First-principles data

Cs4LiFeBr8 (space group P4/mmm), +3% biaxial strain in the (001) plane by PBEsol → unit-cell parameter a 8.212 Å, c-axis length 9.152 Å, ρ 3.319 g/cm3, mean nearest-neighbor separation 2.795 Å, smallest first-neighbour distance of iron 2.341 Å, first-shell Fe bond distance (max.) 2.341 Å
TlAu3NI (space group P3m1) by PBEsol → volume per atom 26 Å³ per atom
WMoO4 (space group P-421m) by PBEsol → average DOS within approximately ±0.4 eV of the Fermi level 0.272 states/eV per atom
Hf2ZrTi3N6 (space group Cm) by rev-vdW-DF2 → E_form -2.0 eV per atom
TiNb2MoN4 (space group P3m1), -1% biaxial strain in the (11-20) plane by r²SCAN → average DOS within approximately ±0.2 eV of the Fermi level 0.383 states/eV per atom, E_strained − E_unstrained 4.679 meV/atom, direction-averaged in-plane stress σip (positive for tension) -6.975 GPa
GaAlP2 (space group P-4m2), +1% biaxial strain in the (001) plane, other dimensions held by PBE → mean nearest-neighbor separation 2.397 Å, smallest first-neighbour distance of phosphorus 2.395 Å, first-shell P bond distance (max.) 2.405 Å
YScInN3 (space group Imm2) by PBEsol (remark: without LO-TO splitting) → highest Γ-point phonon frequency 532 cm⁻¹
NaAu5 (space group P6/mmm) by PBEsol → calculated bandgap 0.0 eV
BaSr2Hf3O9 (space group P-3m1) by HSE06 → calculated minimum direct energy gap 5.480 eV
CdAl2Se2Te2 (space group C2) by SevenNet-0 (machine-learned potential) → volume per atom 30 Å³ per atom
GaAsP2, isolated sheet, -0.75% uniaxial strain along the shortest lattice vector by PBE → calculated bandgap 0.3 eV
HfCoSi (space group F-43m) by PBE → average DOS within approximately ±0.2 eV of the Fermi level 1.376 states/eV per atom, ⟨vF⟩ 1.763 10⁵ m/s, DOS spin polarization near EF -28.03 %, max. atomic spin moment ms 0.411 μB
CuAlO2 (space group P3m1) by SevenNet-0 (machine-learned potential) → lowest q = 0 optical phonon frequency ν_opt (minus sign if imaginary) 39.47 cm⁻¹
Mn7Co (space group Cmmm) by PBE → magnetic moment per atom 1.2 μB per atom
K2TaBiO6 (space group Fm-3m) by r2SCAN+D3(BJ)-ATM (remark: doubtful) → orientationally averaged effective hole mass (harmonic average) 1.418 mₑ
Ge7Si3 (space group R3m), -0.8% isotropic strain within the (10-10) plane by Tersoff (force field) → volume per atom 22 Å³ per atom
Sc4GaN5 (space group C2/m), -1% biaxial strain in the (100) plane by PBE → me* 0.30 mₑ
1T'-MoTe2 by r²SCAN → calculated bandgap 0.0 eV [experiment: MoTe2 (1T', P21/m): optical gap = 0.06 eV (monolayer, mechanically exfoliated, approximate, FTIR absorption)]
Ca2AsCl (space group P3m1) by PET-MAD-S 1.6 (machine-learned potential) (remark: without LO-TO splitting) → highest Γ-point phonon frequency 244 cm⁻¹
InGaAlAs3 (space group P3m1), +1.5% uniaxial strain along [11-20], other dimensions held by PBE → E_strained − E_unstrained 1.633 meV/atom, axial stress under uniaxial loading (tensile positive) 1.437 GPa
CrFeO3 (space group R3c) by SevenNet-0 (machine-learned potential) → lowest q = 0 optical phonon frequency ν_opt (minus sign if imaginary) 158.8 cm⁻¹
InSe, isolated sheet by PBE0@PBE → calculated minimum direct energy gap 2.934 eV
YScIn2N4 (space group P2/m) by MACE-MPA-0 (machine-learned potential) → lowest q = 0 optical phonon frequency ν_opt (minus sign if imaginary) 85.34 cm⁻¹
Ti2MoN3 (space group P-3m1) by LDA (remark: doubtful: it includes the strain energy of another functional's geometry) → E_form -1.7 eV per atom